| compound | symmetry | functional | mass per unit volume [g/cm3] | energy relative to competing phases [meV atom⁻¹] | atomisation energy per atom [eV/atom] | electronic DOS g(E$_F$) [per eV per atom] |
|---|---|---|---|---|---|---|
| MnCo$_2$Ir | P4/nmm | r²SCAN | 12.24 | 115 | 5.07 | 0.73 |